amorphous InGaZnO4 (cooled at 270 K/ps), O atom (neighbours Ga at 1.86 Å (which has 5 O), Ga at 1.87 Å (3 O), Zn at 1.95 Å (5 O); 3.23 Å from the defect) at an O vacancy (charge 0; the missing O was bonded to 1 In, 2 Ga and 1 Zn; nearest metals Ga at 1.5 Å, Zn at 1.7 Å, Ga at 2.4 Å, In at 2.5 Å and In at 3.5 Å); HSE06 ΔSCF on r²SCAN geometries (remark: not checked against measurements; a learned potential made the glass); EB(O 1s) − ⟨EB(O 1s, defect-free film)⟩: 0.02 eV
homogeneous gas-phase addition reaction Ir(acac)(1,5-COD) + H2 → IrH2(acac)(1,5-COD), acac: acetylacetonate, cod: 1,5-cyclooctadiene; PBE0-D3(BJ)//ωB97X-D3(BJ) (remark: the same calculation in ωB97M-V missed its lab check on transition metals' reaction enthalpies); ΔH of reaction at 298 K: 0.2 kJ mol⁻¹
bare Mo(110) surface, C atom (in C10H14CuO4; bonded to O and 2 C, and to Mo of the surface; one of 2 alike) of the adsorbed product of the step Cu(acac)2 → Cu(acac)* + acac*, 0.89 nm⁻² coverage; RPBE ΔSCF on r²SCAN+rVV10 geometries (remark: its lab check passed, but had no case like this; the product may have lower forms); Fermi-referenced C 1s XPS binding energy calibrated to a single measured peak: 285.92 eV
amorphous GeS2, one H2 molecule, at one cell's bottleneck, centred 2.47 Å from the nearest atom of the undisturbed glass, closest contact H to S 2.48 Å; transition-state theory on r²SCAN+rVV10 (remark: not checked against measurements; a learned potential made the glass; uncertain by an order of magnitude or more; a real film may be far more permeable); log10(P in mol/m/s/Pa) for the given cell, dilute-gas regime, 25 °C: -17.0; log10(P in mol/m/s/Pa) for the given cell, dilute-gas regime, 200 °C: -15.3; log10(P in mol/m/s/Pa) for the given cell, dilute-gas regime, 400 °C: -14.4
Ta(110)-supported Ti5 cluster, putative global minimum, unreacted with the surface; r²SCAN+rVV10 (remark: this method missed its lab check); Eb = [n E_adatom/slab − E_cluster/slab − (n − 1) E_slab]/n: 0.29 eV; single-atom removal energy, referenced to an isolated adatom on the surface: 0.42 eV; ΔE per atom relative to bulk metal: -0.03 eV; per-atom atomisation energy of the adsorbed cluster into gas-phase atoms, leaving the clean slab: 4.91 eV; fragmentation energy into adsorbed clusters of 3 and 2 atoms: 0.62 eV
gas-phase dissociative electron attachment e⁻ + LiCp → Li⁻ + Cp; ωB97M-V//ωB97X-D3(BJ) (remark: not checked against measurements); 0 K thermochemical threshold energy: 3.23 eV
4H-SiC, complex formed by silicon-site selenium and a silicon vacancy defect (Se_Si–Vac_Si), at the global minimum of its migration energy profile; HSE06 (remark: a rival form or path lies close; not checked against measurements); lowest principal value of the force dipole tensor at defect charge q = -2, Fermi level at the top of the valence band (positive when it dilates the crystal): -7.8 eV; intermediate principal component of the defect elastic dipole in charge state -2, Fermi energy at the valence-band maximum, positive for a defect that expands the host: 2.5 eV; largest elastic dipole eigenvalue at charge -2, Fermi energy at the valence-band maximum (positive if the lattice expands): 9.8 eV
wurtzite GaN co-doped with Mg (16.7% of cation sites) and Si (16.7% of cation sites), (0001) film, εxx = εyy = +2%, single SQS cell (Ga32Mg8Si8N48); LDA (remark: the same calculation in HSE06 missed its lab check); theoretical E_gap (counting any defect levels): 1.74 eV
oxygen outdiffusion at the silicon-terminated (111) surface of C54 TiSi2, axes a < b < c, the most weakly bound atom of an adsorbed layer of 10.3 O atoms/nm² (7 per cell), with the others left on the surface, from its most stable site up to 2.15 Å deep to that on the surface; rev-vdW-DF2 (remark: not checked against measurements; the clean surface is partly reconstructed; metastable, as a structure with another adatom moved lies lower); overall activation barrier Ea (not ZPE-corrected): 2.16 eV; zero-point vibrational energy (ZPVE) correction to the barrier height: 0 eV; frequency prefactor evaluated at 300 °C: 5.1e+12 s⁻¹
Ru(0001) + adatom, reaction Ru* + 2 CO(g) → Ru(CO)2(g) at the added Ru atom (originally bonded to 3 Ru), A = 1.57 nm² per surface cell; rev-vdW-DF2//r²SCAN+rVV10 (remark: not checked against measurements; its electronic state is in doubt); ΔE_rxn per atom removed (overall reaction): 0.78 eV
WSi2 [I4/mmm], freestanding 0.45-nm-thick (110)-oriented thin film, 2-layer slab; PBEsol on rescaled r²SCAN geometries; g(EF), electronic density of states per atom at the Fermi level: 0.797 states/(eV atom)
OH-terminated α-cristobalite SiO2(101) bearing 4.9 single Si–OH groups per square nanometer, surface O atom (bonded to H and Si, and to Al of the adsorbate; donating an H bond to O; 0.1 Å below the adsorbate-free surface's top heavy atom) beside the adsorbed product of the step O-AlMe2* + H → O-AlMe(CH2)* + H2 (earlier: AlMe3 monomer binds at O-H and loses Me as CH4), 0.61 nm⁻² coverage; r²SCAN+rVV10 (remark: the product may have lower forms); d(O–H): 0.98 Å; d(O–Si): 1.68 Å; O(surface)-Al(adsorbate) bond distance: 1.99 Å; H···acceptor distance of the hydrogen bond donated to O: 2.16 Å
a free-standing (-101) film of 8 cation layers cut from monoclinic (P21/c) HfO2, with 3 H2O taken up on each face per 35 Å² cell; r²SCAN+rVV10 (remark: not checked against measurements; sensitive to the arrangement of H; the k-mesh can miss a band edge); surface ionization potential on the side where the vacuum level lies higher: 6.41 eV; depth of the valence band maximum below the lower of the two surface vacuum levels: 6.34 eV; electron affinity referenced to the higher of the slab's two vacuum levels: 1.74 eV; electron affinity (EA) on the lower-vacuum-level side: 1.67 eV; theoretical E_gap (counting any surface states): 4.67 eV
zinc-blende AlAs, aluminum-site sodium (Na_Al); r²SCAN with HSE06 band edges + a polaron self-interaction correction; charge-state transition level (-1/-2) referenced to the VBM: 1.25 eV; charge-state transition level (-1/-2) under the CBM: 0.84 eV
model native oxide of Cu: Cu2O(100), bridging OH coverage 5.6 per nm², tetrakis(ethylmethylamido)hafnium adsorbed, slab cell with a surface area of 1.43 nm²; optB88-vdW//r²SCAN+rVV10 (remark: not checked against measurements); ΔE_ads for the molecularly adsorbed state (negative = stable): -1.51 eV
coincidence interface of Cu(111) with O-terminated α-Al2O3(0001), lattices matched 13:4 by surface cells, in-plane rotation 13.9°, Al2O3 lattice strained to fit by -4.2% and -4.2%; r²SCAN+rVV10 (remark: not checked against measurements; an idealized interface; the partner is strained, as a thick film wouldn't be; the bare oxygen-rich face may have a lower form); W_sep for cleavage within the Cu, interfacial Cu layer left on the interface: 3.73 J m⁻²